- Ta at the bcc W Σ5 (310)[001] symmetric tilt GB, A = 0.79 nm² per solute: RPBE (remark: the same calculation in r2SCAN missed its lab check) segregation energy from a substitutional site in bulk W (negative if bound) (most stable site) -0.12 eV